Calculated properties

amorphous SiO2 surface at a coverage of 4.1 OH per nm², B atom (in BCl2; bonded to 2 Cl, and to O of the surface) of the adsorbed product of the step O-H* + BCl3 → O-BCl2* + HCl, areal coverage of 0.69 per square nanometer by PBEsol ΔSCF on r2SCAN+rVV10 geometries (remark: not checked against measurements; one small patch, and a learned potential made the glass; the surface is metastable, as it has a lower form; the product may have lower forms) -> core-level B 1s binding-energy shift (relative to B bonded to 3 Cl in gaseous BCl3) -0.67 eV
hydroxylated monoclinic HfO2(-111), with 2.3 terminal OH and 2.3 bridging OH per nm², B atom (bonded to 3 Cl, and to O of the surface) of intact adsorbed BCl3, coverage 0.76 per nm² by PBEsol ΔSCF on r2SCAN+rVV10 geometries (remark: not checked against measurements; a bond of the surface opens) -> core-level B 1s binding-energy shift (relative to B bonded to 3 Cl in gaseous BCl3) -2.12 eV
clean CoSi2(111) surface with Si–Co–Si trilayer termination, B atom (in B2H5; bonded to 4 H and B) of reacted B2H6 (split into B2H5 (on Co and Si) and H (on Co)), areal coverage of 0.91 per square nanometer by PBEsol ΔSCF on r2SCAN+rVV10 geometries (remark: not checked against measurements; other products may be lower) -> core-level B 1s binding-energy shift (relative to B bonded to 4 H and B in gaseous B2H6, after adding the adsorbate-free surface's work function) -2.24 eV
beta-silicon nitride, vacancy–B complex (VN–BSi), charge +2, on the N site with 3 Si at 1.73 Å, atom: B with 3 N at 1.47 to 1.50 Å, part of the defect by PBEsol ΔSCF on r2SCAN geometries (remark: such values missed their lab check, which had only other elements) -> core-level B 1s binding-energy shift (relative to B on Si's site at charge -1) 1.21 eV
h-BN (P63/mmc), vacancy of B next to a vacancy of N, at the measured lattice, charge 0, atom: B with 3 N at 1.45 to 1.54 Å, 2.1 Å from the defect by PBEsol ΔSCF on r2SCAN geometries (remark: such values missed their lab check, which had only other elements) -> core-level B 1s binding-energy shift (relative to the perfect crystal) 0.84 eV